Simulation summary

monoclinic PdTe [P2$_1$/c] / r²SCAN+rVV10 / ΔE$_f$: -0.4 eV atom⁻¹; vs experiment: PdTe (P63/mmc): formation enthalpy = -9 kcal/mol (298 K)
monoclinic CaHg$_2$O$_3$ [C2] / r2SCAN / ΔE$_f$: -1.4 eV atom⁻¹
monoclinic ScSiO$_3$ [C2/c] / r2SCAN / ΔE$_f$: -3.2 eV atom⁻¹
rhombohedral ScMo(BO$_3$)$_2$ [R$\bar{3}$] / r2SCAN / ΔE$_f$: -2.7 eV atom⁻¹
orthorhombic Ag$_2$W$_6$O$_{19}$ [Cmc2$_1$] / HSE06 / ΔE$_f$: -1.9 eV atom⁻¹
monoclinic Ni$_2$WO$_5$ [P2$_1$/c] / r²SCAN+U / ΔE$_f$: -1.7 eV atom⁻¹
orthorhombic MnFe$_2$NiAl$_2$ [Amm2] / PBEsol / ΔE$_f$: -0.2 eV atom⁻¹
CaScGaO4 [P21/c], no spin / r²SCAN+U / ΔE$_f$: -3.1 eV atom⁻¹
triclinic YNiTiS$_5$ [P1] / r²SCAN+rVV10 / ΔE$_f$: -1.4 eV atom⁻¹
Sr4S3 [I-43d] / r2SCAN / ΔE$_f$: -1.8 eV atom⁻¹
rhombohedral Ta$_2$Ni$_8$Cu$_2$Zn$_5$Al$_3$ [R3m] / r2SCAN / ΔE$_f$: -0.3 eV atom⁻¹
tetragonal GeRuO$_4$ [I4$_1$md] / r2SCAN / ΔE$_f$: -1.5 eV atom⁻¹
trigonal Cr$_2$Sn$_2$S$_5$ [P$\bar{3}$m1] / r²SCAN+rVV10 / ΔE$_f$: -0.6 eV atom⁻¹
trigonal SiO(SO$_3$) [P3m1] / r²SCAN+rVV10 / ΔE$_f$: -1.7 eV atom⁻¹
tetragonal K$_2$SrTc$_2$O$_5$F$_2$ [I4/mmm] / r2SCAN / ΔE$_f$: -2.4 eV atom⁻¹
triclinic PbFe$_2$O$_4$ [P1] / HSEsol / ΔE$_f$: -1.5 eV atom⁻¹
NaFe2Al2H12 [P-4m2] / r2SCAN / ΔE$_f$: 0.1 eV atom⁻¹
Y2Mg4C3Se [P63/mmc] / r2SCAN / ΔE$_f$: -0.5 eV atom⁻¹
orthorhombic CaHf$_5$Pd [Pmma] / r2SCAN / ΔE$_f$: -0.2 eV atom⁻¹
orthorhombic Ti$_4$MoNi$_3$ [Pmm2] / r2SCAN / ΔE$_f$: -0.2 eV atom⁻¹
orthorhombic HfWN$_3$ [Pnma] / PBEsol / ΔE$_f$: -1.0 eV atom⁻¹
monoclinic Sc$_5$C$_2$ [C2/m] / r2SCAN / ΔE$_f$: -0.5 eV atom⁻¹
NiV2Cl6 [R-3] / r²SCAN+U / ΔE$_f$: -1.4 eV atom⁻¹
triclinic BaAg$_2$MnO$_6$ [P$\bar{1}$] / r2SCAN / ΔE$_f$: -1.3 eV atom⁻¹
trigonal CoGa$_2$Se$_3$ [P3m1] / r²SCAN+rVV10 / ΔE$_f$: -0.4 eV atom⁻¹
hexagonal MgRu$_2$Se$_5$ [P6$_3$/mmc] / r²SCAN+rVV10 / ΔE$_f$: -0.4 eV atom⁻¹
orthorhombic Ba$_2$Cu$_2$Se$_3$ [Pbam] / r2SCAN / ΔE$_f$: -1.4 eV atom⁻¹
monoclinic CuNbO$_3$(CO$_2$) [P2$_1$] / r²SCAN+rVV10 / ΔE$_f$: -1.8 eV atom⁻¹
rhombohedral Ba$_3$Ge$_2$ [R$\bar{3}$] / r2SCAN / ΔE$_f$: -0.6 eV atom⁻¹
orthorhombic AgTiNbO$_5$ [Pnma] / r2SCAN / ΔE$_f$: -2.5 eV atom⁻¹
rhombohedral Li$_2$SrIn$_2$Ge$_2$ [R$\bar{3}$m] / r2SCAN / ΔE$_f$: -0.5 eV atom⁻¹
orthorhombic CuPtS$_2$ [Pnnm] / r²SCAN+rVV10 / ΔE$_f$: -0.3 eV atom⁻¹